Formula; Space group; Case; Functional; Result
ScHf3Zr2; P-62m; (30-32) surface; DFT (r2SCAN); work function Φ 3.51 eV
delafossite CuInO2; R-3m; -; r2SCAN+U; "modulus of rigidity 39 GPa; Young's modulus (Y) 106 GPa"